21H-SiC (space group P3m1), -1.5% biaxial strain in the (0001) plane by r2SCAN → calculated band-gap energy 1.9 eV; vs experimental value: unstrained SiC (hexagonal, P63mc): band gap = 3.26 eV
VSi2 (space group Pnma) by r2SCAN → calculated band-gap energy 0.0 eV; vs experimental value: VSi2 (P6222): band gap = 0 eV (a metal, no gap)
C10H4As2S2 (space group P2_1/c) by Hartree-Fock → calculated band-gap energy 6.5 eV
ScPb2TaO6 (space group P2_1/c) by B1WC → calculated band-gap energy 3.6 eV
TiZrW2C4 (space group P2/m) by HSE06 → calculated band-gap energy 0.0 eV
YRuIn5 (space group P4/mmm) by rSCAN → calculated band-gap energy 0.0 eV
Zr2SiGeO8 (space group I-4m2) by DSH → calculated band-gap energy 7.8 eV
C4H10F4GeS2 (space group P21/c), at 3 GPa by GW (G0W0 from r2SCAN) → calculated band-gap energy 7.6 eV
V2Re7 (space group P-3m1), -0.8% biaxial strain in the (0001) plane by r2SCAN+SOC → calculated band-gap energy 0.0 eV
TiSOCl6 (space group P-1), at 2 GPa by r2SCAN+rVV10 → calculated band-gap energy 2.5 eV
Mg2HgZnS4 (space group R3m), R3m order with 40% unlike pairs by HSE06 → calculated band-gap energy 2.2 eV
CsKI2O6 (space group Pm), +1.5% biaxial strain in the (001) plane by DD-RSH-CAM → calculated band-gap energy 6.0 eV
Sc2HfNiCu2Al3 (space group Ima2) by r2SCAN → calculated band-gap energy 0.0 eV
Ni4CuIn (space group F-43m) by HSE06 → calculated band-gap energy 0.0 eV
Ti3Mo (space group I4/mmm) by LDA → calculated band-gap energy 0.0 eV
V2InN (space group R3m) by r2SCAN → calculated band-gap energy 0.0 eV
Sr3Al3Si2SbO14 (space group P321), +1.5% biaxial strain in the (0001) plane by HSE06 → calculated band-gap energy 5.9 eV
SrAu3Pb (space group P4/nmm) by HSE06 → calculated band-gap energy 0.0 eV
Sr3Fe3Si2NbO14 (space group P321), spins up-up-down by DD-RSH-CAM → calculated band-gap energy 6.2 eV
NbMoS4, sheet, +2% biaxial strain in its plane by r2SCAN+rVV10 → calculated band-gap energy 0.0 eV
Ru2O3 (space group C2/m), on the lattice of V2O3 by r2SCAN → calculated band-gap energy 0.0 eV
Mg4Nb2Se9 (space group P6_3/m) by rVV10 → calculated band-gap energy 1.0 eV
B3N2P (space group Fmm2), at 3 GPa by HSE06+D3(BJ) → calculated band-gap energy 0.8 eV
SrCaAu2Ga2 (space group P-3m1), -3% uniaxial strain along [0001] by rSCAN → calculated band-gap energy 0.0 eV